First-principles data

[PBEsol] AlGaInN3 [P6_3mc]: mean electron effective mass = 0.14 m_e
[r2SCAN] Ag3AuCu2Sn2 [Amm2]: volume = 17.4 Å³/atom
[HISS] AgZr3 [I4/mmm]: lowest optical phonon at the zone centre (negative if imaginary) = 51.95 cm⁻¹
[HSE06+D3(BJ)] niobium disulfide (NbS2) [R-3m], pressure: 0.5 GPa: lowest optical phonon at the zone centre (negative if imaginary) = 239.7 cm⁻¹